Computed values

Crystal, Space group, Case, Method, Remark, Result
monoclinic Ga2O3, -, "Li–Zr complex (Li_{Ga}–Zr_{Ga}), charge +1, spin 1, on the Ga site with 4 O at a mean 1.84 Å and the Ga site with 6 O at a mean 2.00 Å, about C1 symmetry, nucleus: Ga with 4 O at 1.81 to 1.89 Å, 3.54 Å from the atom with the most spin", HSE06, "the sign means little, as η is near 1", ⁶⁹Ga quadrupole coupling constant -23.4 MHz; η_EFG 0.95
wurtzite GaN, No. 186, "B–Mn complex (B_{Ga}–Mn_{Ga}), charge +1, spin 3/2, about C1 symmetry, nucleus: Ga with 4 N at 1.94 to 1.98 Å, 3.12 Å from the atom with the most spin", PBEsol on HSE06 geometries, -, ⁶⁹Ga quadrupole coupling constant 11.8 MHz; site spin magnetisation (Voronoi-cell integration) 0.014 electrons